When the Tc_i defect in elemental silicon (Si) (charge 0, spin 1/2, about D2d symmetry, nucleus: Si with 4 Si at 2.35 to 2.39 Å and 1 Tc at 2.74 Å, 2.74 Å from the atom with the most spin, mean of 4 alike) is calculated with HSE (remark: sensitive to the k-mesh; the isotropic part lacks core polarization), the ²⁹Si A-tensor principal component of least magnitude is 13.0 MHz, the intermediate-magnitude principal value of the ²⁹Si hyperfine tensor is 15.0 MHz and the silicon-29 hyperfine interaction along the principal axis of strongest coupling is 15.8 MHz.
When the Pt_i defect in beta-trisilicon tetranitride in P6_3/m (charge +1, spin 1/2, about Ci symmetry, nucleus: Si with 4 N at 1.71 to 1.77 Å, 2.8 Å from the atom with the most spin, mean of 2 alike) is calculated with HSE (remark: the isotropic part lacks core polarization), the ²⁹Si A-tensor principal component of least magnitude is 3.30 MHz, the intermediate-magnitude principal value of the ²⁹Si hyperfine tensor is 4.74 MHz and the silicon-29 hyperfine interaction along the principal axis of strongest coupling is 4.84 MHz.